Computed values

compound; space group; case; functional; remark; result
alpha-quartz silicon(IV) oxide; P3₂21; B–Na complex (B_Si–Naᵢ), charge +1, C1 symmetry, local vibrational mode: the 2nd highest of 4; r2SCAN meta-GGA; may lie within the host's longitudinal optical band; "share of the mode's kinetic energy (on the defect's B) 0.43; share of the mode's kinetic energy (on an O 1.36 Å from the defect's B) 0.21; share of the mode's kinetic energy (on an O 1.35 Å from the defect's B) 0.10; share of the mode's kinetic energy (on an O 1.39 Å from the defect's B) 0.08; angle of the motion from the c axis (for the defect's B) 77 degrees"
CH₃C on the Si-terminated (10-12) surface of NbSi₂; -; -; rev-vdW-DF2; this method missed its lab check; formation energy (against CH4(g) and H2(g)) 1.33 eV
perovskite SrTiO3 with 3 Ba for Sr in 4 formula units; -; lowest arrangement found, (110) film at +2% biaxial strain, space group Pm, pseudocubic axes a ≤ b; DFT (PBEsol); "the same calculation in r2SCAN+rVV10 missed its lab check; for one orientation of the dopants; the cell is polar, so this may be a frozen ferroelectric's response; r2SCAN+rVV10 missed a lab check of how strain shifts anatase's soft mode; omits the quantum motion that keeps real SrTiO3 non-polar"; "soft-mode frequency along a 160 cm-1; soft-mode frequency along b 160 cm-1; soft-mode frequency along c 153 cm-1; soft-mode share of the ionic permittivity along a 0.12; soft-mode share of the ionic permittivity along b 0.12; soft-mode share of the ionic permittivity along c 0.20"
Al; Fm-3m; step along [010] on the (100) surface, unreconstructed, one layer high; LDA on rescaled PBEsol geometries; "the same calculation in r2SCAN+rVV10 missed its lab check; not converged with the slab's thickness or the k-mesh"; "ratio of step energies (this one's per length to that of the step along [011]) 1.35; step formation energy per length (extrapolated to an isolated step from terraces 6.0 to 14.1 Å wide) 62.4 meV/Å"
CH₃-terminated Si(111) (one CH₃ per top-layer Si); -; etch step (*Si)3Si(CH3) + H2O(g) → (*Si)2Si(CH3)(OH) + *SiH (H2O breaking the Si-Si back bond), lateral cell size: 1.15 nm²; HSE06-D3(BJ)//r2SCAN+rVV10; its k-points omit Γ, so the gap may be too wide; "calculated gap of the thin slab with its surface states (before the step) 1.81 eV; highest occupied level of the slab (before the step, relative to vacuum) -4.37 eV; lowest unoccupied level of the slab (before the step, relative to vacuum) -2.56 eV; calculated gap of the thin slab with its surface states (at the transition state) 1.68 eV; calculated gap of the thin slab with its surface states (with the products adsorbed) 1.80 eV"
slab model of the monoclinic Hf₀.₅Zr₀.₅O₂ (010) surface (P21/c, free-standing, 6 cation layers); -; alternating Hf and Zr planes, 1 O per surface per 27 Å² cell replaced by 2 F each; HSE06 on r2SCAN+rVV10 geometries; "not checked against measurements; the k-mesh can miss a band edge"; "ionisation energy (face with the higher vacuum level) 9.14 eV; ionisation energy (face with the lower vacuum level) 8.85 eV; electron affinity (face with the higher vacuum level) 3.55 eV; electron affinity (face with the lower vacuum level) 3.26 eV; calculated band gap (counting any surface states) 5.59 eV"
Mn substituting for Si at the (110) twin boundary in MnP-type NiSi; -; 1.47 solute atoms per nm²; r2SCAN + Landauer transport; "this method missed its lab check on pure metals' clean boundaries; what a magnetic solute adds depends strongly on the functional; may not be converged"; "specific resistance of one spin channel alone (spin up) 2.56 fΩ m²; specific resistance of one spin channel alone (spin down) 2.71 fΩ m²"
aluminium triiodide; P2₁/c; -; rev-vdW-DF2; -; shortest Al-I distance 2.496 Å
MoO₂(NH₃)* decomposition to MoO₂(NH₂)* + H* over Mo/N-terminated β-Mo₂N(001); -; -; optB88-vdW//rev-vdW-DF2; the same calculation in rev-vdW-DF2 missed its lab check; activation barrier from the adsorbed reactant 1.31 eV
amorphous Ga-Zn oxide (Ga:Zn = 1:1); -; "Zn atom (with a share of the trapped electrons; neighbours O at 1.99, 2.02 and 2.29 Å; nearest metal Ga at 2.51 Å; 1.57 Å from the defect) at an O vacancy (charge 0; the missing O was bonded to 2 Ga and 1 Zn; nearest metals Zn at 1.6 Å, Ga at 1.6 Å, Ga at 2.7 Å, Zn at 3.7 Å and Ga at 3.7 Å)"; r2SCAN meta-GGA; "such values missed their lab check; a learned potential made the glass"; "quadrupole coupling C_Q of ⁶⁷Zn 19.9 MHz; field-gradient asymmetry η 0.59"
Sb–Lu pair (neutral atoms, isolated); -; lowest-lying state found, classical elastic scattering, repulsive part of the interaction, vs. relative kinetic energy; scalar-relativistic r2SCAN; not checked against measurements; "momentum-transfer cross section (at 100 eV) 5.58 Å²; momentum-transfer cross section (at 300 eV) 3.57 Å²; momentum-transfer cross section (at 1000 eV) 2.03 Å²; momentum-transfer cross section (at 3000 eV) 1.14 Å²"
the reaction Mo(acac)3* → Mo(CH3C(O)CC(CH3)O)(acac)2* + H* on Mo(110); -; acac: acetylacetonate; harmonic transition-state theory on rev-vdW-DF2; this method missed its lab check on barriers; "log10 of the forward rate constant in s⁻¹ (200 °C) 7.8; log10 of the forward rate constant in s⁻¹ (300 °C) 8.9; log10 of the forward rate constant in s⁻¹ (400 °C) 9.7; log10 of the backward rate constant in s⁻¹ (300 °C, per site at unit coverages) 4.9; log10 of the reaction probability per collision from the gas (300 °C) 0.0"